First-principles data

crystal, symmetry, case, method, result, observed
double perovskite OsInSr₂O₆, -, -, HSE06, computed band gap 2.50 eV, -
MnP-type ZrTe(011) surface, Pnma, -, r²SCAN, specific surface energy 0.86 J m-2, -
scheelite WSrO₄, I4₁/a, -, r²SCAN, formation energy -2.89 eV atom⁻¹, "formation enthalpy = -1639.7 kJ/mol (tetragonal, 298 K)"
3R-InCuO₂, -, -, "HSE06 with spin-orbit coupling, on the junction's k-mesh", computed band gap of the junction material with spin-orbit coupling 1.68 eV, -
SnCu₂TeSe₂, Cmc2₁, -, HSE06+D3, formation energy -0.27 eV atom⁻¹, -
Sr₃MgTa₂O₉ (strontium magnesium tantalum oxide), P3̄m1, -, r²SCAN+rVV10, magnetic moment 0.00 μ_B/atom, -
Th2Zn17-type Al₂Fe₁₅Sm₂, -, -, r²SCAN, volume per atom 14.2 Å3/atom, -
YVO₄ (yttrium vanadium oxide), I4₁/amd, -, HSE06, computed lowest direct bandgap 4.49 eV, optical gap = 4.0 eV (approximate absorption edge)
Mg₂Ge₂As₃P, C2, -, "r²SCANh, of the electrons alone, at long wavelengths", optical birefringence 0.116; real part of the refractive index 2.989, -
orthorhombic HfCaO₃, -, -, r²SCAN, volume per atom 12.7 Å3/atom, -
TlMnCl₃ (thallium manganese chloride), Pnma, -, HSE06, computed band gap 5.16 eV, -
In₂SnO₄ (indium tin oxide), Ama2, -, "HSE06, on the structure from r²SCAN", ion-clamped dielectric constant from the HSE06 hybrid functional 4.01, -
TiTa2Mo, F-43m, (110) surface, r²SCAN, specific surface energy 2.40 J m-2, -
Sr3GeO5, I4/mcm, -, r²SCAN0, computed band gap 5.70 eV, -
KSrAg2Te4, Cc, -, HSE06, volume per atom 30.7 Å3/atom, -
LaAgIn₅ intermetallic, P4/mmm, gap: HSE06, "PBEsol, with independent particles", "layer thickness d (OD = 3, λ = 193 nm) 64 nm; 193 nm refractive index (RI) of the film 0.56; optical constant k of the film at 193 nm 1.85", -